{"compound": "layered hexagonal (held flat) AlN with Ca on 8.33% of the cation sites and Hf on 8.33% of the cation sites", "system": "clamped to the wurtzite phase's (0001) plane at +2% biaxial strain, one quasi-random Al40Ca4Hf4N48 cell", "method": "PBEsol", "remark": "not checked against measurements", "energy relative to the wurtzite film [meV per formula unit]": 197.4}